{"formula": "(202̄5)[12̄10] symmetrical tilt boundary in hexagonal close-packed rhenium", "xc": "r2SCAN meta-GGA", "remark": "this method missed its lab check; a lower structure may exist", "γGB [J/m^2]": 1.244, "areal excess volume [Å]": 0.13}
{"formula": "Σ27 (115)[1-10] symmetric tilt grain boundary in rock-salt MgO", "xc": "HSE06 hybrid DFT", "remark": "not checked against measurements", "γGB [J/m^2]": 2.126}
{"formula": "(1̄02) twin interface in monoclinic ZrO₂", "xc": "DFT (PBEsol)", "remark": "not checked against measurements", "γGB [J/m^2]": 0.855}
{"formula": "(11-23) twin boundary in corundum Al2O3", "xc": "HSE06 hybrid DFT", "remark": "not checked against measurements", "γGB [J/m^2]": 1.541}
{"formula": "(321) twin boundary in rutile SnO2", "xc": "DFT (PBEsol)", "remark": "not checked against measurements", "γGB [J/m^2]": 1.160}
{"formula": "[110]-axis ATGB with a 90.0° tilt angle and (1̄ 1 0)/(0 0 1̄) boundary planes in CsCl-structure RuAl", "xc": "r2SCAN meta-GGA", "remark": "not checked against measurements", "γGB [J/m^2]": 1.55}
{"formula": "(112̄1) twin in TaN (WC prototype)", "xc": "DFT (PBEsol)", "remark": "not checked against measurements", "γGB [J/m^2]": 2.506}
{"formula": "the Σ49 (853)[-111] symmetric tilt grain boundary in bcc Mo", "xc": "RPBE", "remark": "the same calculation in r2SCAN missed its lab check", "γGB [J/m^2]": 1.756}
{"formula": "the Σ25 (710)[001] symmetric tilt grain boundary in bcc Ta", "xc": "DFT (PBEsol)", "remark": "the same calculation in r2SCAN missed its lab check", "γGB [J/m^2]": 1.190}
{"formula": "CSL Σ3 asymmetric tilt grain boundary (775̄)/(1̄ 1̄ 11), common axis [11̄0], in fcc aluminum", "xc": "RPBE", "remark": "the same calculation in r2SCAN missed its lab check", "γGB [J/m^2]": 0.359}
{"formula": "(202̄5)[12̄10] symmetrical tilt boundary in hexagonal close-packed zirconium", "xc": "r2SCAN meta-GGA", "remark": "this method missed its lab check; may depend on the cell's size", "γGB [J/m^2]": 0.54, "areal excess volume [Å]": -0.02}
{"formula": "asymmetric 52.2° grain boundary (5 -11 3)/(-5 -9 7) (Σ31) in fcc Cu", "xc": "RPBE", "remark": "not checked against measurements", "γGB [J/m^2]": 0.64}